Task: estimate the DD-PBE0 on r2SCAN geometries result for interstitial La in amorphous Zn<sub>2</sub>SiO<sub>4</sub> (charge: +3, configurational average over supercells) (remark: not checked against measurements; a learned potential made the glass; a lower path may be missing).
Answer: barrier to migrate 10 Å from its lowest site 3.80 eV

Task: estimate the r2SCAN+rVV10 on r2SCAN geometries result for an extra La atom in porous OSG (SiCOH) with CH3:Si = 2:3 (charge: +1, configurational average over supercells) (remark: not checked against measurements; the glass is a bond-switching model; a lower path may be missing; a saddle is unconfirmed).
Answer: barrier to migrate 10 Å from its lowest site 3.12 eV

Task: estimate the r²SCAN result for an extra Ti atom in porous OSG (SiCOH) with CH3:Si = 2:3 (charge: 0, configurational average over supercells) (remark: not checked against measurements; the glass is a bond-switching model; charge or spin leaves the guest in some cells; a lower path may be missing; a saddle is unconfirmed).
Answer: barrier to migrate 10 Å from its lowest site 2.87 eV

Task: estimate the PBEsol on r2SCAN geometries result for interstitial Ir in amorphous ZrSiO<sub>4</sub> (charge: +1, configurational average over supercells) (remark: not checked against measurements; a learned potential made the glass).
Answer: barrier to migrate 10 Å from its lowest site 2.66 eV

Q: What does DD-PBE0 on r2SCAN geometries give for an extra W atom in organosilicate glass (SiCOH) with one methyl group to three Si (charge: 0, configurational average over supercells) (remark: not checked against measurements; the glass is a bond-switching model; an electronic state is unsure; a saddle is unconfirmed; a lower path may be missing)?
A: The barrier to migrate 10 Å from its lowest site is 3.81 eV.

Q: What does r2SCAN+rVV10 on r2SCAN geometries give for interstitial Ir in amorphous SiOCN containing 11% H (charge: 0, configurational average over supercells) (remark: not checked against measurements; the glass is a bond-switching model; a lower path may be missing)?
A: The barrier to migrate 10 Å from its lowest site is 3.39 eV.

Q: What does r²SCAN give for interstitial La in amorphous CaMgSi<sub>2</sub>O<sub>6</sub> (charge: +3, configurational average over supercells) (remark: not checked against measurements; a learned potential made the glass; a lower path may be missing)?
A: The barrier to migrate 10 Å from its lowest site is 3.84 eV.

Q: What does DD-PBE0 on r2SCAN geometries give for interstitial Rh in amorphous Si<sub>4</sub>O<sub>5</sub>N<sub>2</sub> (charge: 0, configurational average over supercells) (remark: not checked against measurements; a learned potential made the glass)?
A: The barrier to migrate 10 Å from its lowest site is 2.67 eV.

Q: What does r²SCAN give for Be interstitial in carbon-doped oxide (SiCOH) with CH3:Si = 2:3 (charge: 0, configurational average over supercells) (remark: not checked against measurements; the glass is a bond-switching model; charge or spin leaves the guest in some cells; a lower path may be missing)?
A: The barrier to migrate 10 Å from its lowest site is 3.36 eV.

Task: estimate the r²SCAN result for an extra Y atom in organosilicate glass (SiCOH) with one methyl group to three Si (charge: +1, configurational average over supercells) (remark: not checked against measurements; the glass is a bond-switching model; a lower path may be missing; a saddle is unconfirmed).
Answer: barrier to migrate 10 Å from its lowest site 3.54 eV

Q: What does r2SCAN+rVV10 on r2SCAN geometries give for interstitial Au in amorphous HfSiO<sub>4</sub> (charge: +1, configurational average over supercells) (remark: not checked against measurements; a learned potential made the glass; a lower path may be missing)?
A: The barrier to migrate 10 Å from its lowest site is 1.40 eV.

Task: estimate the DD-PBE0 on r2SCAN geometries result for an extra Co atom in amorphous Hf2Si2O5N2 (charge +2, mean over cells) (remark: not checked against measurements; a learned potential made the glass).
Answer: barrier to migrate 10 Å from its lowest site 2.43 eV

Q: What does DD-PBE0 on r2SCAN geometries give for an extra Hf atom in amorphous HfO2 (charge +4, mean over cells) (remark: not checked against measurements; a learned potential made the glass; a lower path may be missing; the glass settles at the lowest site, which raises the barrier)?
A: The barrier to migrate 10 Å from its lowest site is 5.18 eV.

Q: What does DD-PBE0 on r2SCAN geometries give for interstitial Ir in amorphous WO<sub>3</sub> (charge: +3, configurational average over supercells) (remark: not checked against measurements; a learned potential made the glass; a saddle is unconfirmed; the glass settles at the lowest site, which raises the barrier; may be too low, as a lower state was found; a lower path may be missing)?
A: The barrier to migrate 10 Å from its lowest site is 4.02 eV.